InBiTa2O8 [P-1, triclinic] was studied in vdW-DF3-opt1 (remark: doubtful: the cell and its end members may not have kept one structure), where its energy relative to the composition-weighted average of BiTaO4 and InTaO4 in their P-1 forms equals 2.957 meV/atom.